With HSE06, we obtain for LiLuNiSn (F-43m, No. 216) (-2% biaxial strain in the (001) plane) a volume of 16.3 Å³ per atom.